First-principles data

Formula, Symmetry, Case, experiment, Method, Surface energy γ [J m⁻²]
alpha-cristobalite SiO2, P43212, "(001) surface, 7.0 Å film", SiO2 (phase not stated): mean surface energy 0.287 J/m², PET-OMAD-S (machine-learned potential), 2.01
δ-Al3Ni2 (10-10) surface, -, 3.5 Å slab, -, PET-OMat-S (machine-learned potential), 2.10